First-principles data

crystal & symmetry & case & functional & remark & result \\
\hline
hexagonal Li5Se & P-62m & using the Ag5Se cell parameters & r2SCAN & - & density of states N(E) averaged over approximately E_F ± 0.2 eV 0.308 states/eV per atom; unscreened plasma energy averaged over polarisation directions 2.927 eV; free-carrier plasma energy in the ab plane 2.814 eV; Drude ħω_p (c-axis component) 3.141 eV; ρ × λ (directional average) 26.80 10⁻¹⁶ Ω m²; ab-plane ρ × λ 29.95 10⁻¹⁶ Ω m² \\
hexagonal Ti2S & P63/mmc & - & HSE06 & - & density of states N(E) averaged over approximately E_F ± 0.2 eV 0.381 states/eV per atom \\
tetragonal ordered YTe0.5Se1.5 & P-4m2 & - & WC & - & density of states N(E) averaged over approximately E_F ± 0.2 eV 0.165 states/eV per atom \\
tetragonal NiFeRh4La2B2 & I4/mmm & - & rev-vdW-DF2 & - & density of states N(E) averaged over approximately E_F ± 0.2 eV 0.569 states/eV per atom; spin polarization P close to the Fermi level -84.57 %; maximum spin magnetic moment on a single atom 1.727 μB \\
β-Cu3Ti & - & [100] axis strained by -1.5%, remaining dimensions unchanged & LDA & - & density of states N(E) averaged over approximately E_F ± 0.2 eV 0.658 states/eV per atom \\
cubic ordered Hf0.5Ti0.5Al2 & F-43m & - & SCAN & - & density of states N(E) averaged over approximately E_F ± 0.2 eV 0.343 states/eV per atom \\
hexagonal AuHf4C2As & P-6m2 & - & SCAN & - & density of states N(E) averaged over approximately E_F ± 0.2 eV 0.400 states/eV per atom \\
tetragonal Ni4W & I4/m & - & BLYP & - & density of states N(E) averaged over approximately E_F ± 0.2 eV 0.996 states/eV per atom \\
orthorhombic Ti2TaN3 & Amm2 & - & r2SCAN & - & density of states N(E) averaged over approximately E_F ± 0.2 eV 0.672 states/eV per atom; unscreened plasma energy averaged over polarisation directions 3.609 eV; ρ × λ (directional average) 11.37 10⁻¹⁶ Ω m² \\
tetragonal PbTa2 & I4/mmm & - & PBEsol & - & density of states N(E) averaged over approximately E_F ± 0.2 eV 0.427 states/eV per atom; Fermi velocity averaged over the Fermi surface 5.269 10⁵ m/s \\
SnNbS3Se & P3m1 & - & LAK & - & density of states N(E) averaged over approximately E_F ± 0.2 eV 0.400 states/eV per atom \\
Ag2SbS3 & Imm2 & - & HSE06 & doubtful: it relaxed to a cell whose proportions differ from the given one's by over 8% & density of states N(E) averaged over approximately E_F ± 0.2 eV 0.073 states/eV per atom; Hill shear modulus 14.86 GPa; Hill-averaged Young's modulus 39.94 GPa; Voigt-Reuss-Hill Poisson ratio ν_VRH 0.344; longitudinal wave speed c_L in a polycrystal 3.599 km s⁻¹; transverse elastic wave velocity in the polycrystal 1.755 km s⁻¹ \\
monoclinic AuGeTe4 & C2/m & (010) biaxial strain, ε = -2.4% & BEEF-vdW & - & density of states N(E) averaged over approximately E_F ± 0.2 eV 0.572 states/eV per atom; energy relative to the unstrained structure 4.072 meV atom⁻¹; average in-plane normal stress (+ tensile, − compressive) -0.849 GPa \\
hexagonal InCu5 & P-62m & - & optB88-vdW & - & density of states N(E) averaged over approximately E_F ± 0.2 eV 0.320 states/eV per atom \\
hexagonal PdAgH3 & P63/mmc & using the KPdH3 cell parameters & LDA & - & density of states N(E) averaged over approximately E_F ± 0.2 eV 0.119 states/eV per atom \\
cubic AlAgIrMg & F-43m & - & WC & - & density of states N(E) averaged over approximately E_F ± 0.2 eV 0.356 states/eV per atom; Fermi velocity averaged over the Fermi surface 8.386 10⁵ m/s \\
PdNiSi2 & Cm & - & PBEsol & - & density of states N(E) averaged over approximately E_F ± 0.2 eV 0.430 states/eV per atom; Fermi velocity averaged over the Fermi surface 5.781 10⁵ m/s; Hill shear modulus 36.71 GPa; Hill-averaged Young's modulus 102.5 GPa; unscreened plasma energy averaged over polarisation directions 5.913 eV; ρ × λ (directional average) 9.372 10⁻¹⁶ Ω m² \\
orthorhombic cobalt monosilicide & Pnma & under uniaxial strain of -0.5% in the [010] direction & LDA & - & density of states N(E) averaged over approximately E_F ± 0.2 eV 0.565 states/eV per atom; energy relative to the unstrained structure 0.123 meV atom⁻¹; uniaxial tensile stress (negative in compression) -0.562 GPa \\
trigonal Cd2Au2YMg & P-3m1 & - & r2SCAN & - & density of states N(E) averaged over approximately E_F ± 0.2 eV 0.442 states/eV per atom \\
W4SiC2P & P-6m2 & on the lattice of Nb4SiC2P & SCAN & - & density of states N(E) averaged over approximately E_F ± 0.2 eV 0.517 states/eV per atom \\
In3Li & Pm-3m & - & LDA & doubtful: the k-mesh, or the interpolation on it, may be too coarse & density of states N(E) averaged over approximately E_F ± 0.2 eV 0.428 states/eV per atom; Fermi velocity averaged over the Fermi surface 10.88 10⁵ m/s \\
NbCu & P4/mmm & - & AM05 & - & density of states N(E) averaged over approximately E_F ± 0.2 eV 0.887 states/eV per atom; Fermi velocity averaged over the Fermi surface 5.020 10⁵ m/s; unscreened plasma energy averaged over polarisation directions 7.509 eV; free-carrier plasma energy in the ab plane 8.353 eV; Drude ħω_p (c-axis component) 5.441 eV; ρ × λ (directional average) 5.680 10⁻¹⁶ Ω m² \\
LaCuAs2 & R-3m & - & HSE06 & - & density of states N(E) averaged over approximately E_F ± 0.2 eV 0.386 states/eV per atom \\
orthorhombic Cu4BaAs2 & Cmmm & ε_biax = +2.4% in the (100) plane, all other strains zero & r2SCAN & - & density of states N(E) averaged over approximately E_F ± 0.2 eV 0.360 states/eV per atom; average in-plane normal stress (+ tensile, − compressive) 3.458 GPa \\
tetragonal Pb2Ga2KCs & P4mm & - & SCAN+rVV10 & doubtful & density of states N(E) averaged over approximately E_F ± 0.2 eV 0.343 states/eV per atom \\
Au2In2Sb & P-3m1 & -3% uniaxial strain along [11-20] & HSE06 & - & density of states N(E) averaged over approximately E_F ± 0.2 eV 0.352 states/eV per atom \\
monoclinic PtV & P21/m & - & LDA & - & density of states N(E) averaged over approximately E_F ± 0.2 eV 0.989 states/eV per atom; Fermi velocity averaged over the Fermi surface 3.132 10⁵ m/s \\
tetragonal Cu2NbTaSi4 & P4mm & - & r2SCAN+SOC & - & density of states N(E) averaged over approximately E_F ± 0.2 eV 0.161 states/eV per atom \\
cubic titanium(III) nitride & Pm-3m & - & r2SCAN & doubtful: two programs disagree under PBEsol & density of states N(E) averaged over approximately E_F ± 0.2 eV 0.514 states/eV per atom \\
ZrAuAg2 & I4/mmm & - & optB88-vdW & - & density of states N(E) averaged over approximately E_F ± 0.2 eV 0.630 states/eV per atom; Fermi velocity averaged over the Fermi surface 4.051 10⁵ m/s \\
tetragonal SnMoHf & I4/mmm & using the HfNbSn cell parameters & r2SCAN & - & density of states N(E) averaged over approximately E_F ± 0.2 eV 0.625 states/eV per atom \\
monoclinic BiPbAg & C2/m & - & AM05 & doubtful: the cells may differ in a second way, such as a distortion that only some of them made, so their differences needn't come from the stated change & density of states N(E) averaged over approximately E_F ± 0.2 eV 0.313 states/eV per atom \\